First-principles data

shorted metal-ferroelectric-metal structure of Pca2_1 Hf0.5Zr0.5O2(001) with W(110) as top and bottom electrodes, 4 cation planes thick, ordered alloy, bcc W strained to fit the film, abrupt single-domain model, polarization counted from cubic fluorite, at the interface that the polarization points away from by r²SCAN+rVV10 (remark: not checked against measurements) → Hf(film)–W(electrode) contacts per unit interface area 13.9 per nm², minimum distance between Hf in the film and W in the electrode 2.97 angstrom, average Hf–W contact length (Hf in the film, W in the electrode) 3.48 angstrom